First-principles data

[optB88-vdW//rev-vdW-DF2] breakdown of Mo(C6H6)2 already adsorbed on molybdenum (321) into Mo(C6H6)* and C6H6* (remark: the same calculation in rev-vdW-DF2 missed its lab check; close to its periodic image, so may depend on the cell's size; the barrier may be too low, as DFT didn't follow the whole path; DFT didn't follow the whole path; an earlier saddle may be higher): energy of the transition state relative to the gas-phase reactant = -4.90 eV
[LAK on r2SCAN geometries] amorphous 2:1:3 indium-gallium-zinc oxide, O atom (bonded to 1 Ga and 2 Zn; 2.46 Å from the defect) at an O vacancy holding one H (charge -1; as H on metal; the missing O was bonded to 1 In, 1 Ga and 1 Zn; nearest metals Zn at 1.7 Å, Ga at 1.7 Å, In at 2.3 Å, In at 2.8 Å and Zn at 3.2 Å) (remark: such values missed their lab check; a learned potential made the glass; it may ionize in a larger cell; metals trap two of the electrons, and in HSE06 such forms are almost never as stable as charge +1; the sign means little, as η is near 1): quadrupole coupling C_Q of ¹⁷O = -4.24 MHz
[ωB97M-V//ωB97X-D3(BJ)] the gas-phase reaction Hf(CH3)2Cp2 + Si(OH)3(Si(OH)3) → Hf(Si(OH)3)(CH3)2Cp + Si(OH)3(cyclo[CHCHCHCHCH]), second reactant: a molecular model of an oxygen vacancy, which is an Si-Si bond; surface modeled: silica (remark: not checked against measurements; the saddle lies below the separated products; another of the model's groups binds in the highest saddle, which may lie too low; part of the path wasn't followed, so the barrier may be higher; a far lower saddle may exist): activation enthalpy at 298 K (from separated reactants, singlet path) = 123.3 kJ/mol
[HSE06 on r2SCAN geometries] amorphous ternary oxide containing gallium and zinc in a mole ratio of 2 to 1, O atom (neighbours Ga at 1.83 Å (which has 4 O), Ga at 1.87 Å (4 O), Zn at 1.97 Å (4 O); 2.84 Å from the defect) at an O vacancy holding one H (charge +1; as H on metal; the missing O was bonded to 3 Ga; nearest metals Ga at 1.8 Å, Ga at 1.9 Å, Ga at 2.9 Å, Ga at 3.5 Å and Zn at 3.5 Å) (remark: such values missed their lab check; a learned potential made the glass; the sign means little, as η is near 1): quadrupole coupling C_Q of ¹⁷O = 5.84 MHz, field-gradient asymmetry η = 0.95
[HSE06 on r2SCAN geometries] carbon-doped InAlP2 (P-4m2) with [C_In] = 1.4×10²¹ cm⁻³ (12.5% of that sublattice), ordered alloy host, neutral dopants in a periodic supercell, lattice fixed at undoped r2SCAN values, Cs site, without spin-orbit coupling (remark: not checked against measurements; another form is close in energy, and other methods may prefer it): shift on doping of the fourth-lowest level into which the conduction band edge splits (minority spin) = 1.186 eV, spectral weight of the fourth-lowest level into which the conduction band edge splits (minority spin) = 7 %
[LAK on r2SCAN geometries] amorphous 4:1:1 indium-gallium-zinc oxide, Zn atom (bonded to 5 O; 3.63 Å from the defect) at an O vacancy with one H 2.6 Å away (charge -1; as H on metal; the missing O was bonded to 3 In and 1 Zn; the metals nearest to the vacant site are Ga at 1.7 Å, In at 1.7 Å, In at 2.5 Å, In at 2.9 Å and Zn at 3.2 Å) (remark: such values missed their lab check; a learned potential made the glass; metals trap two of the electrons, and in HSE06 such forms are almost never as stable as charge +1; the sign means little, as η is near 1): quadrupole coupling C_Q of ⁶⁷Zn = -17.1 MHz
[ωB97M-V//r2SCAN+rVV10] clean (111)B surface of InAs with 2×2 reconstruction, reaction HCl(g) → Cl* + H* (dissociative adsorption) at two atoms of one trimer (bare As and bare As), surface supercell of 1.92 nm² (remark: r2SCAN+rVV10 missed its lab check on barriers; a lower path may exist): activation barrier (from the adsorbed state) = 1.49 eV, transition-state energy (relative to the separated reactants) = 1.23 eV, reverse barrier = 0.10 eV
[PBEsol on r2SCAN geometries] rhodium interstitial in amorphous Ta3N5, q = +1, midgap Fermi level, mean over the most stable site in each supercell (remark: not checked against measurements; a learned potential made the glass): solution energy (against bulk Rh) = -0.40 eV, solution energy (against a free Rh atom) = -7.08 eV
[r²SCAN] OsAl in Pm-3m, Sc migration by the vacancy mechanism, starting from Sc on Os's site and a vacancy of Os, whose lowest pair has Sc moved to Al's site, rich limits set by the pure elements or spontaneous vacancies, ignoring other compounds (remark: this method missed its lab check; an upper bound; diffusion in real samples may be far faster): activation energy of diffusion with equilibrium vacancies (Os-rich) = 4.11 eV, activation energy of diffusion with equilibrium vacancies (Al-rich) = 3.22 eV
[LAK on r2SCAN geometries] amorphous In-Ga oxide (In:Ga = 1:2), O atom (bonded to 2 In and 2 Ga; 3.38 Å from the defect) at interstitial H (charge -1; as H on metal; nearest metals Ga at 1.6 Å, In at 2.1 Å, Ga at 2.8 Å, Ga at 2.8 Å and Ga at 2.8 Å) (remark: such values missed their lab check; a learned potential made the glass; usually not the lowest form at this charge; the sign means little, as η is near 1): quadrupole coupling C_Q of ¹⁷O = -2.17 MHz
[r²SCAN] amorphous ternary oxide containing indium and gallium in a mole ratio of 1 to 5, O atom (bonded to 1 In and 2 Ga; 3.45 Å from the defect) at an O vacancy holding one H (charge +1; as H on metal; the missing O was bonded to 1 In and 2 Ga; nearest metals Ga at 1.7 Å, Ga at 1.8 Å, In at 2.6 Å, Ga at 3.3 Å and In at 3.7 Å) (remark: such values missed their lab check; a learned potential made the glass): quadrupole coupling C_Q of ¹⁷O = 3.69 MHz, field-gradient asymmetry η = 0.81
[HSE06] β-Ga2O3 in C2/m, Sn_{Ga}–V_{O} pair, 4 O around the Ga site (mean 1.84 Å) and 3 Ga around the O site (mean 1.91 Å), M = 1 μ_B for charge +2, 0 μ_B for charge +1, charge +2 in its metastable form (remark: one charge is never the lowest (negative U); the pair isn't bound at some charges; the host also self-traps holes; such barriers missed their lab check, and real ones can be far lower): classical capture barrier from the configuration-coordinate curves (hole capture at charge +1) = 0.01 eV, Marcus capture barrier (hole capture at charge +1) = 0.01 eV
[r2SCAN+rVV10//rev-vdW-DF2] SiBr2CH3* → SiBrCH3* + Br* on the Si/Ti-terminated C54-TiSi2(131) surface (lattice parameters a < b < c) (remark: not checked against measurements): reaction energy (each species adsorbed separately) = -0.38 eV
[RPBE] Ag at the Rh(111)/α-Al2O3(0001) coincidence interface with Al-terminated α-Al2O3, 1 solute per 0.75 nm², 3:1 surface unit cell match, twist angle 30°, Al2O3 strain -2.2% and -2.2% (remark: not checked against measurements; an idealized interface, with no sites tried inside the Al2O3; the cell's two interfaces act on each other across the thin layer): segregation energy from a substitutional site in bulk Rh (negative if bound) (most stable site) = -0.39 eV
[CCSD(T)//ωB97X-D3(BJ)] gas-phase dissociative ionization e⁻ + ZnMe2(OMe2) → ZnMe2 + Me2O⁺ + 2 e⁻ (remark: not checked against measurements): thermochemical threshold energy at 0 K = 10.25 eV
[r²SCAN] Pca2₁ Hf0.5Zr0.5O2 with La on 12.5% and Mo on 6.25% of the cation sites, fully relaxed, one Hf13Zr13La4Mo2O64 special quasirandom structure (SQS), single-domain, x_1 along the long axis and x_3 along P, with P referenced to fluorite (remark: not checked against measurements): piezoelectric constant d33,f of a clamped film (along c) = -5.99 pm/V
[transition-state theory on RPBE-D3(0) on r2SCAN+rVV10 geometries] one F atom on free-standing graphene with a single C vacancy whose 3 rim atoms are replaced by N (remark: not checked against measurements; the atom probably desorbs more easily than it passes; rough, by a factor of ten or more; no tunnelling): log10 of the rate of crossing the barrier through the sheet in s⁻¹ (from where it lands, 25 °C) = -56.5, log10 of the rate of crossing the barrier through the sheet in s⁻¹ (from where it lands, 400 °C) = -18.0
[DD-PBE0 on HSE06 geometries] Si-I, Au_{Si}–Na_{i} pair, charge -1, spin 1/2, about C1 symmetry, nucleus: Si with 4 Si at 2.36 to 2.37 Å, 3.84 Å from the atom with the most spin: net spin on the atom (in its Voronoi cell) = 0.032 electrons
[HSE06] monoclinic HfO2 (P21/c) with Sr on 3.12% of its metal sites, 1.56% of its O sites vacant as charge compensation and an extra 3.12% vacant without it, zero pressure, one Hf31SrO61 SQS (remark: not checked against measurements): mean static permittivity (at fixed strain) = 17.3, mean optical permittivity = 4.54, lowest principal static permittivity (at fixed strain) = 14.6, middle principal static permittivity (at fixed strain) = 17.9, highest principal static permittivity (at fixed strain) = 19.3
[PBEsol] indium cluster containing 5 atoms, supported on iridium(111), most stable configuration found, no reaction with the surface (remark: the same calculation in r2SCAN+rVV10 missed its lab check): binding energy per atom against isolated adatoms (positive if bound) = 0.08 eV, binding energy per atom against free atoms (positive if bound) = 3.67 eV, energy to split into adsorbed clusters of 3 and 2 atoms = 0.12 eV
[r²SCAN] InGaZnO4:Zr (R3m) at a doping concentration of 4.9×10²⁰ cm⁻³ (4% of Zn replaced), host with Ga and Zn not mixed within a layer, neutral dopants in periodic supercell geometry, lattice held at undoped r2SCAN values, site sym. 3m (remark: not checked against measurements): mean nearest-neighbor distance of Zr = 1.992 Å, shortest nearest-neighbor distance of Zr = 1.991 Å, longest nearest-neighbor distance of Zr = 1.993 Å, displacement of Zr from the lattice site = 0.03 Å, mean nearest-neighbor distance of the replaced atom in the undoped host = 1.987 Å
[PBEsol ΔSCF on r2SCAN+rVV10 geometries] hydroxylated bixbyite In2O3(111) surface with 3.4 bridging OH groups per nm², surface In atom (bonded to 5 O, and to O of the adsorbate; 1.3 Å below the adsorbate-free surface's top heavy atom) beside reacted acetylacetone (enol) (split into C5H7O2 (on In) and H (on O)), adsorbed at a surface density of 0.56 × 10¹⁴ per cm² (remark: other products may be lower): core-level In 3d5/2 binding-energy shift (relative to the substrate's own line) = 0.46 eV
[BEEF-vdW on rescaled rev-vdW-DF2 geometries] Ni in place of one Si atom in the top plane of the Co/Si-terminated CoSi2(110) surface, Ni relaxes off the site (remark: the same calculation in rev-vdW-DF2 missed its lab check on pure metals; metastable, as the impurity lies lower away from the site): substitution energy (Ni taken from ferromagnetic solid Ni, Si returned to solid Si) = 0.33 eV, segregation energy (from the like site 3.8 Å deep, negative if this site is favored) = -0.60 eV
[r2SCAN+rVV10] clean GaN(000-1)-2×2 with Ga adatoms, neutral Ge atom on Ga's site, 1.05 nm² cell (remark: this method missed its lab check; the polar slab has an unscreened field; the reference has a trapped carrier, so it depends on that one's depth): segregation energy from the sixth atomic layer to an adatom's place (negative if favourable) = 0.09 eV, segregation energy from the sixth atomic layer to the second atomic layer (negative if favourable) = -0.62 eV, segregation energy from the sixth atomic layer to the fourth atomic layer (negative if favourable) = -0.13 eV